Computed values

LDA predicts that the Ag-Cu-Sn compound Ag$_3$Cu$_3$Sn$_2$ (space group Pmm2) (+1.5% equibiaxial strain in (100)) (remark: doubtful) has an energy difference ΔE with respect to the unstrained lattice of 2.126 meV/atom.